First-principles data

Mg5Se2STe2 (Cm) by revTPSS (remark: doubtful: it includes the strain energy of another functional's geometry) -> energy of mixing from Mg5Se3Te2 and Mg5S3Te2 in the Imm2 structure 1.513 meV/atom